{"formula": "Ti2Ni", "sg": "Fd-3m, no. 227", "case": "Pt substitutional on Ni (PtNi), 1 out of 8", "xc": "GGA-PBEsol", "energy of substitution [eV]": -1.17}
{"formula": "Ta2Nb", "sg": "P-3m1", "xc": "GGA-PBEsol", "cell volume per atom [Å³/atom]": 17.6}
{"formula": "Sn4AsTe2S", "sg": "P2/m, no. 10", "xc": "r²SCAN+rVV10", "electronic density of states near the Fermi level (within about 0.4 eV) [states/eV per atom]": 0.348}
{"formula": "Hf2Mn3Ge", "sg": "P63/mmc, no. 194", "xc": "SevenNet-0 (machine-learned potential)", "remark": "doubtful: the cell is unstable against strain in DFT", "G_Hill [GPa]": 49.57, "Young's modulus (Voigt–Reuss–Hill average) [GPa]": 133.3, "elastic constant C11 [GPa]": 191.1, "elastic constant C12 [GPa]": 98.96, "elastic constant C13 [GPa]": 113.5, "elastic constant C33 [GPa]": 275.4}
{"formula": "ordered In0.3Ga0.1Al0.6As0.6Sb0.4", "sg": "C2, no. 5", "xc": "GGA-PBEsol", "electron effective mass [m₀]": 0.06}
{"formula": "NbTi2Si2C5", "sg": "P3m1, no. 156", "case": "Ge substitutional on Si (GeSi) (site 1 of 2), 1 out of 8", "xc": "r²SCAN+SOC", "energy of substitution [eV]": 1.18}
{"formula": "Hf2TiTe6", "sg": "R-3, no. 148", "case": "sheet, 1L nanosheet", "xc": "HSE06+D3(BJ)", "theoretical bandgap energy [eV]": 0.00}
{"formula": "scheelite-type yttrium orthovanadate", "case": "Se substitutional on O (Se_O), 1 out of 16", "xc": "HSE06", "a-axis lattice constant [Å]": 5.123, "lattice constant c [Å]": 11.48, "mean nearest-neighbor distance dNN of the dopant site [Å]": 2.278, "change in cell volume per atom [%]": 6.720}
{"formula": "CrAl4(110) surface", "sg": "I4/m, no. 87", "case": "d_slab = 9.1 Å", "xc": "LDA", "electronic density of states near the Fermi level (within about 0.2 eV) [states/eV per atom]": 0.707, "near-EF spin polarization [%]": 2.66, "highest spin magnetic moment among all atomic sites [μ_B]": 0.446}
{"formula": "ordered W0.5Mo0.5S1.5Se0.5", "sg": "C2/m, no. 12", "case": "sheet, 3L", "xc": "HSE06+D3(BJ)", "remark": "doubtful", "VBM depth below vacuum [eV]": 5.33}
{"formula": "ordered Hf0.5Ti0.5NiCuGa", "sg": "P-4m2, no. 115", "case": "neutral Cu-site vacancy (VCu), relative to the pure elements, supercell of 32 atoms", "xc": "GGA-PBEsol", "formation energy E_f [eV]": 0.18}
{"formula": "VSn4S5Se5", "sg": "P3m1, no. 156", "case": "neutral Li interstitial (Li_i), periodic cell with 45 atoms", "xc": "r²SCAN+D3(BJ)", "remark": "doubtful: the cells may differ in a second way, such as a distortion that only some of them made, so their differences needn't come from the stated change", "net spin magnetisation per cell [μ_B]": 3.452, "highest spin magnetic moment among all atomic sites [μ_B]": 1.761}